First-principles data

compound & space group & system & method & remark & result & experiment \\
\hline
FeYC2 & Cc & - & DFT (PBEsol) & - & formation enthalpy -0.36 eV per atom & - \\
RuCo3Y2Si2Ge2 & Pmm2 & 1 + 1 superlattice & MGGAC & - & electronic DOS in a window of about ±0.4 eV centered on the Fermi energy 0.521 states/eV per atom; spin polarization near the Fermi level 15.68 % & - \\
PbBa4P & P4/mmm & - & HSE06 hybrid DFT & - & bulk modulus B_0 25 GPa & - \\
SrNa2S2 & P-3m1 & - & DFT (PBEsol) & - & direction-averaged hole mass m_h (harmonic mean) 1.609 m₀; highest zone-center phonon frequency of the computed cell 229.5 1/cm & - \\
HgAuAgLi2Hf & Pm & 1 + 1 superlattice & r2SCAN meta-GGA & - & electronic DOS in a window of about ±0.4 eV centered on the Fermi energy 0.384 states/eV per atom & - \\
marcasite-type OsN2 & - & - & PET-OMat-S (machine-learned potential) & - & formation enthalpy 0.46 eV per atom & - \\
6R-TaS2 & - & - & rVV10 & - & formation enthalpy -1.14 eV per atom & TaS2 (phase not stated): formation enthalpy -354 kJ/mol (298.15 K) \\
Pt3Fe3Ti2 & Pmmm & - & v2-sregTM & doubtful & calculated band gap E_g 0.00 eV & - \\